First-principles data

Within DFT-HSE06, ZrCdGa2 (P4/mmm) is found to have a cell volume per atom of 18.3 Å^3/atom.